Calculations on WMo2VS8 (space group Pmm2) with DFT (LDA) yield an average DOS within approximately ±0.4 eV of the Fermi level of 0.242 states/eV per atom. With WC, we obtain for an ultrathin sheet of Mo1 S3 Se2 Te1 W2 (remark: doubtful) a VBM depth below vacuum of 5.1 eV. Calculations on the alpha-CsCl (1 1 0) surface (space group Pm-3m, #221) (thickness t = 11.2 Å) with DFT-r2SCAN yield a surface formation energy of 0.2 J/m^2. With DFT-PBEsol, we obtain for the S_i^× defect in P1 Pb1 S1 Y1 (space group P4/mmm, #123) (32 atoms per supercell) a largest displacement of a host atom of 0.425 Å. Calculations on the O_i^× defect in ordered Ge1.5Si1.5N4 (space group Pm, #6) (28 atoms per supercell) with DFT (LDA) yield a theoretical maximum bandgap in the neighbourhood of the Fermi energy of 2.874 eV and a theoretical electronic gap between occupied and empty levels of 2.874 eV. Calculations on TiTaCo6 (space group P4/mmm) with DFT-PBEsol yield a theoretical band gap of 0.0 eV. Calculations on Ge substituting for P (site 1 of 4) in Cu4SnP10 (space group R3m) (1 in 20) with DFT-r2SCAN yield a theoretical electronic gap between occupied and empty levels of 0.000 eV. Calculations on ordered Mg0.5Zn0.5O (space group P4/mmm, #123) with DFT-PBEsol (remark: doubtful: it includes the strain energy of another functional's geometry) yield an energy relative to the composition-weighted average of ZnO and MgO in their Fm-3m forms of -9.745 meV/atom. With PET-OMat-S (machine-learned potential), we obtain for C1 Hf1 N1 Ti1 (space group P4/mmm, #123) (remark: without LO-TO splitting) a maximum zone-center phonon frequency (no LO-TO splitting) of 610 cm⁻¹. Calculations on Ge1 Si3 Ti1 Zr1 (space group C2, #5) with SevenNet-l3i5 (machine-learned potential) yield a bulk modulus K of 113 GPa. Calculations on the As_C defect (next to 4 Ta) in C2 Si1 Ta1 (space group P3m1, #156) (1 out of 16) with DFT-PBEsol yield an average DOS within approximately ±0.4 eV of the Fermi level of 0.277 states/eV per atom. With DFT-r2SCAN, we obtain for CdCl2 (space group R-3m) (remark: doubtful) a harmonic average of the effective mass of holes over crystal directions of 1.274 m_e.